compound; space group; case; method; remark; ⁹¹Zr Fermi contact term A_iso [MHz]
monoclinic zirconia; P21/c; S substituting for O, charge -1, spin 1/2, on the O site with 3 Zr at a mean 2.09 Å, about C1 symmetry, nucleus: Zr with 7 O at 2.06 to 2.30 Å, 5.63 Å from the atom with the most spin; r2SCAN on HSE06 geometries; "hardly checked against measurements for such a metal; much of the isotropic part may be the PAW potential's error; the isotropic part is numerically unsure by about 3 MHz; the orbital term is left out, and may be large; the isotropic part lacks core polarization; in a test radical the isotropic part was over 25% off the all-electron value"; -4.44
HZO; Pc; O vacancy paired with Si substituting for Hf, polar orthorhombic phase, Hf and Zr in alternate (001) planes, charge -1, spin 1/2, on the O site with 2 Hf and 1 Zr at a mean 2.11 Å, about C1 symmetry, nucleus: Zr with 7 O at 2.09 to 2.29 Å, 3.12 Å from the atom with the most spin; PBEsol on HSE06 geometries; "the isotropic part is numerically unsure by about 3 MHz; the isotropic part lacks core polarization"; 10.3
ferroelectric orthorhombic hafnium oxide; -; Zr substituting for Hf paired with Y substituting for Hf, charge 0, spin 1/2, about C1 symmetry, nucleus: Zr with 7 O at 2.04 to 2.25 Å, part of the defect, 4.38 Å from the atom with the most spin; PBEsol on HSE06 geometries; "the isotropic part is numerically unsure by about 3 MHz; the electron may be partly the host's own; the isotropic part lacks core polarization"; 0.48
cubic yttrium oxide; -; Zr substituting for Y paired with F substituting for O, charge +1, spin 1/2, on the Y site with 6 O at a mean 2.28 Å, about C1 symmetry, nucleus: Zr with 5 O at 2.06 to 2.25 Å, part of the defect and with the most spin; PBEsol on HSE06 geometries; "hardly checked against measurements for such a metal; much of the isotropic part may be the PAW potential's error; the isotropic part is numerically unsure by about 3 MHz; the orbital term is left out, and may be large; the isotropic part lacks core polarization"; -199
alpha-quartz silica; P3221; Zr substituting for Si paired with As substituting for Si, charge 0, spin 1/2, about C1 symmetry, nucleus: Zr with 5 O at 1.92 to 2.84 Å, part of the defect, 3.25 Å from the atom with the most spin; DD-PBE0 on HSE06 geometries; "this charge is never the stable one; the isotropic part is numerically unsure by about 3 MHz; the isotropic part lacks core polarization"; -0.37